{"compound": "Mg2Zn3S4Te", "space_group": "R3m", "method": "r2SCAN", "m_e* [m_0]": 0.21}
{"compound": "Ga₄Al₃InAs₆Sb₂", "space_group": "Cm", "method": "HSE06", "m_e* [m_0]": 0.09}
{"compound": "Rb2PoCl6", "space_group": "I4/m", "method": "PBEsol", "m_e* [m_0]": 0.72}
{"compound": "chromium sulfide CrS₂", "space_group": "R3m", "system": "2D form, 2-layer slab", "method": "LAK", "m_e* [m_0]": 0.86}
{"compound": "InSb₃S₂Te₄", "space_group": "P1", "method": "optB86b-vdW", "remark": "doubtful: the gap is so narrow that the bands may be inverted", "m_e* [m_0]": 0.28}
{"compound": "ZnS₂C₂O₆F₆", "space_group": "R-3", "system": "2D form, layer number N = 1", "method": "HSE06+D3", "m_e* [m_0]": 1.12}
{"compound": "Pb3Sn2SeTe4", "space_group": "Imm2", "method": "r2SCAN+rVV10", "remark": "doubtful", "m_e* [m_0]": 0.14}
{"compound": "Mg₂PbSe₂Te", "space_group": "Cmc2₁", "method": "LDA", "remark": "doubtful", "m_e* [m_0]": 0.29}
{"compound": "B5P2AsSb2", "space_group": "C2", "method": "HISS", "remark": "doubtful", "m_e* [m_0]": 0.28}
{"compound": "Sr₄Te₃Se₅", "space_group": "P1", "method": "r2SCAN", "remark": "doubtful", "m_e* [m_0]": 0.18}
{"compound": "sodium lithium magnesium telluride NaLiMgTe₂", "space_group": "Cm", "method": "MVS", "m_e* [m_0]": 0.24}
{"compound": "Hf₃ZrSe₄H₈", "space_group": "R3m", "method": "PBEsol", "remark": "doubtful: the gap is so narrow that the bands may be inverted", "m_e* [m_0]": 0.29}
{"compound": "InSO3H", "space_group": "P-1", "method": "LMBJ", "m_e* [m_0]": 0.91}
{"compound": "potassium yttrium chloride K₃YCl₆", "space_group": "R-3", "method": "r2SCAN", "remark": "doubtful", "m_e* [m_0]": 1.96}
{"compound": "lithium uranium bromide Li₂UBr₆", "space_group": "P-31c", "system": "2D form, 2-layer slab", "method": "HISS", "remark": "not the ground state", "m_e* [m_0]": 4.74}
{"compound": "FrNa₂AsS₄", "space_group": "I-42m", "method": "HSE06", "m_e* [m_0]": 0.86}